Simulation summary

pristine Co(0001), dicarbonyl(cyclopentadienyl)cobalt adsorbed on a full inhibitor layer of aniline (bound by aniline → C6H6N* + ½ H2; 2.0 per nm²), less one molecule per cell,, 1.47 nm² cell / r²SCAN+rVV10 (remark: not checked against measurements) / adsorption energy of the intact molecule, negative when bound -2.73 eV
pristine W(110), isopropoxodimethylaluminium adsorbed on a full inhibitor layer of aniline (bound by aniline → C6H6N* + ½ H2; 2.7 per nm²), 1.48 nm² cell / rev-vdW-DF2//r²SCAN+rVV10 (remark: not checked against measurements) / adsorption energy of the intact molecule, negative when bound -1.06 eV
pristine Cu(111), reaction [C4H10O3Si]H* + Ru(EtCp)2 → [C4H10O3Si]Ru(EtCp)* + EtCpH (Ru(EtCp)2 = bis(ethylcyclopentadienyl)ruthenium) at a full inhibitor layer of butyltrihydroxysilane (bound by Si(nBu)(OH)3 → SiC4H11O3* + ½ H2; 5.4 per nm²), less one molecule per cell,, 1.48 nm² cell / rev-vdW-DF2//r²SCAN+rVV10 (remark: not checked against measurements; from a constrained structure, not a true saddle; the reference layer relaxed to a lower form) / transition-state energy referenced to the reactants at infinite separation 4.33 eV / reaction barrier from the adsorbed state 4.82 eV
a-MoO3 surface (4.1 OH nm⁻²) representing the native oxide of molybdenum, reaction O-H* + Ru(EtCp)2 → O-Ru(EtCp)* + EtCpH (Ru(EtCp)2 = bis(ethylcyclopentadienyl)ruthenium) at a full inhibitor layer of 3-hexyne (bound by hexyne + H* → C6H11*; 2.7 per nm²), 1.46 nm² cell, gas at 10 Pa / transition-state theory on rev-vdW-DF2//r²SCAN+rVV10 (remark: not checked against measurements; a higher saddle may lie on the way; a lower path may exist; from a constrained structure, not a true saddle; one patch of a glass that a learned potential made; with estimated vibrations) / log10 of the net rate per site in s⁻¹ at 150 °C, ignoring competing reactions -26.1 / log10 of the net rate per site in s⁻¹ at 250 °C, ignoring competing reactions -21.3 / log10 of the net rate per site in s⁻¹ at 350 °C, ignoring competing reactions -18.1
pristine amorphous HfO2, reaction Ru(tmm)(CO)3 → RuC7H6O3* (in which its C bonds to the surface's O; Ru(tmm)(CO)3 = tricarbonyl(trimethylenemethane)ruthenium), 1.19 nm² cell, gas at 10 Pa / transition-state theory on ωB97M-V//r²SCAN+rVV10 (remark: r2SCAN+rVV10 missed its lab check on sticking probabilities; one patch of a glass that a learned potential made) / common logarithm of the rate coefficient for the reverse process (per second) at 250 °C 7.8
bare TiN(100), reaction MoCl5 → MoCl4* + Cl* at a full inhibitor layer of butanoic acid (bound by nPrCOOH → C4H7O2* + ½ H2; 5.6 per nm²), 1.78 nm² cell / optB88-vdW//r²SCAN+rVV10 (remark: not checked against measurements; an unconfirmed saddle; the adsorbed precursor is ionized, so this holds only at about one per cell) / reaction barrier from the adsorbed state 2.28 eV
disordered RuO2 layer on Ru(0001), with 3.8 OH per nm² (a model of ruthenium's native oxide), MoCl5 adsorbed on a full inhibitor layer of butanethiol (bound by BuSH + OH* → C4H9S* + H2O; 3.8 per nm²), 1.57 nm² cell / transition-state theory on rev-vdW-DF2//r²SCAN+rVV10 (remark: not checked against measurements; its electronic state is in doubt; one patch of a glass that a learned potential made; the adsorbed precursor is ionized, so this holds only at about one per cell; with estimated vibrations) / kB T² d ln k_des/dT for molecular desorption at 400 °C 0.94 eV / log10 of the molecular desorption rate constant in s⁻¹ at 250 °C 7.7 / log10 of the molecular desorption rate constant in s⁻¹ at 400 °C 9.8 / log10 of the molecular desorption rate constant in s⁻¹ at 550 °C 11.1
4H-SiC(0001), with one OH on each top Si atom, reaction Mo(PhEt)2 → Mo(PhEt)* + PhEt (Mo(PhEt)2 = bis(ethylbenzene)molybdenum), 0.98 nm² cell, gas at 10 Pa / transition-state theory on rev-vdW-DF2//r²SCAN+rVV10 (remark: this method missed its lab check on sticking probabilities; a lower path may exist; crowded by its periodic images; on the hexagonally stacked one of this polytype's two terraces; the path was followed in a higher electronic state; the saddle covers only part of the step; the saddle may be that of another motion) / common logarithm of the rate coefficient for the reverse process (per second) at 250 °C 2.8 / log10 of the fraction of impinging molecules that react at 250 °C -21.0